* ScRu2Bi, thin (110)-oriented layer, ≈9 Å thick, Ru → Os substitution at the outermost Ru sites: DFT (PBEsol) work function 4.08 eV
* (1 1 0) TaMn2Ge surface (Fm-3m, #225), 4.2 Å thin film: WC work function 4.20 eV
* (0 0 1) Sr4IrPd surface (C2/c, #15), 12.8 Å thin film: HSE06 hybrid DFT work function 2.50 eV
* (11-20) PdGaO2 surface (R-3m, #166), 7.3 Å thin film: HSE06 hybrid DFT (remark: doubtful) work function 4.27 eV
* (11-20) La6RhCo2 surface (P-31m, #162), 10.4 Å thin film: HSE06 hybrid DFT work function 2.59 eV
* Nb2IrAl3, (10-10) film, about 9 Å thick (on the ordered crystal's own axes): HSE06 hybrid DFT work function 3.92 eV
* PtNi2 (C2/m), (100) surface, 15.4 Å film: N12 work function 4.51 eV
* (0 0 1) ScTi5Co6 surface (Immm, #71), 6.3 Å thin film: r2SCAN meta-GGA (remark: doubtful) work function 4.33 eV
* (1 0 0) BaMg2Sn2 surface (P4/nmm, #129), 7.3 Å thin film: BEEF-vdW work function 3.73 eV
* (11-20) LaAlSi2 surface (P-3m1, #164), 4.2 Å thin film: DFT (PBEsol) work function 3.89 eV
* (1 0 0) Sc2Cu2Zn3 surface (C2/m, #12), 8.3 Å thin film: vdW-DF3-opt1 work function 3.62 eV
* (10-10) Ti5Co7 surface (P-3m1, #164), 8.2 Å thin film: DFT (PBEsol) work function 4.17 eV
* (1 0 0) HfCuGe2 surface (P4/nmm, #129), 9.4 Å thin film: vdW-DF-cx work function 4.35 eV
* NbSn3S8 (C2/m), sheet, 1 layer: rVV10 (remark: doubtful) work function 5.88 eV
* LaScIn (P4/nmm), (001) surface, 7.8 Å film: DFT-LDA work function 2.79 eV
* VNbO4 (Cmm2), (010) surface, 10.0 Å film: r2SCAN meta-GGA work function 5.00 eV